Formula & Symmetry & Case & Functional & Density of states within about 0.2 eV of the Fermi level [states/eV per atom] \\
\hline
Pt3Ag2 & R-3m & - & vdW-DF-C09 & 0.848 \\
Hf4PdCu & P4/mmm & (110) face, thickness t = 9.0 Å & r2SCAN meta-GGA & 0.840 \\